Task: estimate the DFT (PBEsol) result for WSnS5 in C2 (+3% shear strain between [010] and [100]) (remark: doubtful: the cells may differ in a second way, such as a distortion that only some of them made, so their differences needn't come from the stated change).
Answer: hole mass (harmonic mean over directions) 0.831 m_e, energy relative to the unstrained cell -0.861 meV/atom and shear stress -0.048 GPa

Q: What does DFT (PBEsol) give for ZrHfN2F2 in P-4m2?
A: The volume is 11.2 Å³ per atom.